Crystal  Space group  System  Method  Remark  Result
reaction Rh(MeCp)(chd)* → Rh(cyclo[C(CH2)CHCHCHCH])(chd)* + H* on Rh(111) precovered with 5.7 NH per nm²  -  1.57 nm² cell, chd: 1,3-cyclohexadiene  rev-vdW-DF2  this method missed its lab check on clean surfaces' barriers; the barrier may be far too high, as the path may not begin at the reactant's lowest pose  intrinsic activation energy of the surface step, from the adsorbed reactant 1.10 eV
Zn-precovered Ru(0001) (15.7 Zn per nm²) with adsorbed ZnCl  -  1.02 nm² cell  RPBE//rev-vdW-DF2  the same calculation in rev-vdW-DF2 missed its lab check on clean surfaces  formation energy (reference species: Zn(s), HCl(g), H₂(g)) -0.76 eV
HfZrO4  Pc  F on O's site next to N on O's site, polar orthorhombic phase, Hf and Zr in alternate (001) planes, charge -1, spin 1/2, on the O site with 1 Hf and 2 Zr at a mean 2.11 Å and the O site with 2 Hf and 2 Zr at a mean 2.19 Å, about C1 symmetry, nucleus: O with 2 Zr at 2.01 to 2.20 Å and 1 Hf at 2.08 Å, 2.2 Å from the atom with the most spin  HSE06  -  ¹⁷O Fermi contact term -4.99 MHz; ¹⁷O anisotropic HFCC A_aniso (A∥ = A_iso + 2A_aniso) -3.78 MHz; CQ(¹⁷O) 1.86 MHz; EFG asymmetry parameter η 0.44; integrated spin magnetization in the atom's Voronoi volume 0.057 electrons; s contribution to the site's PAW-sphere spin magnetisation 0.001 electrons
tetragonal germanium dioxide  -  N substituting for O paired with N substituting for O (NO–NO), charge +1, spin 1/2, about C1 symmetry, nucleus: Ge with 5 O at 1.84 to 1.93 Å and 1 N at 1.93 Å, 1.93 Å from the atom with the most spin  r2SCAN on HSE06 geometries  this charge is never the stable one  integrated spin magnetization in the atom's Voronoi volume -0.006 electrons
amorphous In-Ga-Zn-O (In:Ga:Zn = 2:3:1)  -  In atom (bonded to 5 O; 3.32 Å from the defect) at interstitial H (charge -1; as H on metal; nearest metals Ga at 1.9 Å, In at 1.9 Å, Ga at 3.0 Å, Ga at 3.2 Å and Ga at 3.3 Å)  HSE06 on r2SCAN geometries  such values missed their lab check, which had only other elements; a learned potential made the glass; usually not the lowest form at this charge  C_Q (e²qQ/h) of ¹¹⁵In 324 MHz
molybdenum disilicide (MoSi₂)  I4/mmm  Pdᵢ diffusion  optB86b-vdW on r2SCAN geometries  not checked against measurements  migration barrier within the (001) plane 2.92 eV; upper bound on the barrier to 3D long-range migration, Em 3.48 eV
shorted capacitor of wurtzite Al0.67Sc0.33N (0001) on Mo(110) and under Ti-ended TiN(111)  -  8 cation planes thick, ordered alloy with zigzag chains of the rarer cation, bcc Mo and rock-salt TiN strained to fit the film, abrupt single-domain model  LDA on r2SCAN+rVV10 geometries  not checked against measurements; the top electrode is strained by up to 5.6%; such voltages were far off in lab checks, mostly with the wrong sign  built-in bias from the top-minus-bottom electron barrier difference at zero electric displacement -0.03 V
Ni(111) with an adatom  -  reaction NiCl2* + pyridine(g) → NiCl2(py)* (py = pyridine) at the added Ni atom (originally bonded to 3 Ni), 1.30 nm² cell  RPBE//r2SCAN+rVV10  not checked against measurements; a state may be metastable  energy of reaction for ligand uptake 0.27 eV
lone rhodium adatom on the bare (1̄11) facet of monoclinic-phase ZrO₂  -  unreacted with the surface  r2SCAN+rVV10  this method missed its lab check; rests on an intact structure that is metastable against reacting with the surface  adatom binding energy Eb, free-atom reference (positive = bound) 2.71 eV
silicon (Si)  Fd3̄m  decohesion at a (111) layer of arsenic atoms substituting for silicon, 7.8 As per nm² or 1 per primitive cell of the plane, neutral cell, cut between atomic planes 2.36 Å apart  PBEsol on rescaled r2SCAN geometries  not checked against measurements; the guests' form in the crystal is probably only metastable  change in work of separation per As solute atom vs. the undoped crystal, without surface relaxation -1.82 eV; maximum traction under rigid separation (estimated at the r2SCAN peak-traction opening) 8.60 GPa; relative change in cohesive strength vs. the pure crystal (estimated at the r2SCAN peak-stress separation) -59.8 %
vertically stacked bilayer of SnSSe over ZrS₂ (SnSSe ordered Se-Sn-S from below) in AbC BcA stacking  -  sites lettered from the bottom, anions in capitals, strained to a common lattice  rev-vdW-DF2 with spin-orbit coupling  not checked against measurements  computed band gap Eg 0.34 eV
otherwise hydrogen-covered germanium (001)-(2×1) surface  -  reaction SiH2Cl2(g) → SiH2Cl* + Cl* (dissociative adsorption; SiH2Cl goes to the Ge atom and Cl to the B atom) at the two atoms of one dimer (bare Ge and bare B), 2.56 nm² cell  transition-state theory on HSE06-D3(BJ)//r2SCAN+rVV10 with a ωB97M-V cluster correction  r2SCAN+rVV10 missed its lab check on barriers  decadic logarithm of the rate per available site in 1/s, from the gas phase over the barrier, at 1 Torr and 300 °C -0.5; decadic logarithm of the rate per available site in 1/s, from the gas phase over the barrier, at 1 Torr and 400 °C -0.3; decadic logarithm of the rate per available site in 1/s, from the gas phase over the barrier, at 1 Torr and 500 °C 0.0; lg(k/s⁻¹), adsorbed state → TS, at 300 °C 6.2; lg(k/s⁻¹), adsorbed state → TS, at 400 °C 7.0; lg(k/s⁻¹), adsorbed state → TS, at 500 °C 7.6
O vacancy near the interface of amorphous Al₂O₃ on monolayer MoS₂  -  1.5 Å into the amorphous Al2O3 from interface 1, at a site bonded to 3 Al  HISS  one site in one model; one charge is only metastable; a charge may be bound only by the small cell; the same calculation in HSE06 missed its lab check  (+1/0) charge transition level above the VBM of monolayer MoS₂ 2.48 eV
a-As₂Se₃  -  reaction Se-Se + H2 → Se-H + H-Se of one molecule with one Se-Se bond, at one 2.37 Å bond picked for a low product, with the attacked Se bonded to 1 Se and 1 As, and the leaving Se to 1 Se and 1 As at an angle of 97° to the bond  r2SCAN+rVV10  barely checked against measurements; a learned potential made the glass; other bonds change too; probably about 0.2 eV too low, to judge by coupled cluster on molecules  TS energy (relative to the isolated molecule and bare glass) 1.85 eV; barrier to reaction from the molecule's energetically most favourable state beside the bond 1.64 eV
HCl_ad on the CoAl(110) facet terminated by both Al and Co and already bearing Cl adatoms at an areal density of 7.7 nm⁻²  -  0.91 nm² cell  rev-vdW-DF2  -  chlorine–hydrogen bond length in the adsorbate 1.30 Å
tin-doped cubic BN (space group F-43m), 1.56% B-site substitution, 1.3×10²¹ cm⁻³  -  periodic array of neutral dopants, at the undoped r2SCAN lattice, no spin-orbit coupling  HSE06 on r2SCAN geometries  this method missed its lab check  computed electron-induced band gap change in the pristine host (jellium model, equal carrier density) -0.063 eV; conductivity effective mass of the undoped host with an equal electron concentration in jellium 0.400 mₑ; bare plasma energy of the jellium-doped host at the same electron density 2.14 eV
bare Ta(110)  -  surface Ta atom (bonded to 10 Ta, and to N of the adsorbate; level with the adsorbate-free surface's top heavy atom; one of 2 alike) beside adsorbed atomic N, coverage 0.81 per nm²  r2SCAN on r2SCAN+rVV10 geometries  -  ground-state Bader charge of Ta 0.28 e; Bader atomic charge q(Ta) in the core-hole final state, hole charge counted -0.40 e
aluminum nitride (AlN)  -  O substituting for N paired with Sc substituting for Al (ON–ScAl), charge 0, spin 1/2, about C1 symmetry, nucleus: N with 4 Al at 1.87 to 1.90 Å, 3.57 Å from the atom with the most spin  PBEsol on HSE06 geometries  the sign means little, as η is near 1  ¹⁴N quadrupole coupling constant e²qQ/h -0.16 MHz
splitting of H₂* into 2 H* on RhAl(110) terminated by both Al and Rh, with Cl precoverage of 6.9 per nm²  -  1.01 nm² cell  rev-vdW-DF2  this method missed its lab check on clean surfaces' barriers; any barrier to entering the layer is left out  Ea,app (from the gas-phase reactant) -0.26 eV
amorphous In-Zn oxide (In:Zn = 1:1)  -  O atom (bonded to 4 Zn; 3.97 Å from the defect) at an O vacancy with one H 2.3 Å away (charge -1; as H on metal; the missing O was bonded to 1 In and 3 Zn; the metals nearest to the vacant site are In at 1.5 Å, Zn at 1.7 Å, Zn at 1.9 Å, Zn at 2.4 Å and Zn at 3.4 Å)  r2SCAN  not checked against measurements; a learned potential made the glass; it may ionize in a larger cell; metals trap two of the electrons, and in HSE06 such forms are almost never as stable as charge +1; without the cell's charged background, about 0.2 eV higher per unit of positive charge; with the core hole its sign may differ  initial-state chemical shift of the O 1s binding energy from its mean in the defect-free film -0.04 eV; O 1s BE shift (initial state only, same atom, defective minus pristine) 0.15 eV
(110) face of germanium capped with hydrogen atoms  -  reaction GeCl4(g) + H* → GeCl3* + HCl(g) (exchange with a surface group; the two bonds swap partners) at a surface Ge atom, 1.36 nm² cell  HSE06-D3(BJ)//r2SCAN+rVV10 with a ωB97M-V cluster correction  not checked against measurements  E_ads before reaction (negative = bound) -0.41 eV; reaction energy from separated reactants to separated products -0.30 eV; reaction energy from separated reactants to adsorbed products, before desorption -0.54 eV; E_des (product) 0.24 eV
amorphous gallium-zinc oxide (2:1 Ga:Zn)  -  O atom (neighbours Ga at 1.91 Å (which has 4 O), Zn at 1.96 Å (4 O), Zn at 1.99 Å (4 O), Ga at 2.06 Å (4 O); 2.86 Å from the defect) at interstitial H (charge -1; as H on metal; nearest metals Ga at 1.6 Å, Zn at 2.1 Å, Ga at 2.3 Å, Ga at 2.9 Å and Ga at 3.1 Å)  HSE06 on r2SCAN geometries  such values missed their lab check; a learned potential made the glass; usually not the lowest form at this charge; includes a lasting rearrangement of the glass  ¹⁷O quadrupolar coupling constant C_Q 2.79 MHz; EFG asymmetry parameter η 0.34
amorphous indium-zinc oxide (5:1 In:Zn)  -  Zn atom (bonded to 4 O; 3.58 Å from the defect) at interstitial H (charge -1; as H on metal; nearest metals In at 1.9 Å, In at 2.0 Å, Zn at 2.7 Å, In at 3.2 Å and In at 3.4 Å)  r2SCAN  such values missed their lab check; a learned potential made the glass; usually not the lowest form at this charge  C_Q (e²qQ/h) of ⁶⁷Zn 29.7 MHz; EFG asymmetry parameter η 0.42
β-ZrF4(100) with one added ZrF4 unit  -  reaction Zr* + NMe3(g) → Zr(NMe3)* at the added Zr atom (originally bonded to 6 F), 1.54 nm² cell  ωB97M-V//r2SCAN+rVV10  not checked against measurements  energy of reaction for ligand uptake -1.55 eV